Calculated properties

| crystal | space group | theory | volume [Å³/atom] |
|---|---|---|---|
| Mn2CoAu | P4/mmm | r2SCAN meta-GGA | 14.2 |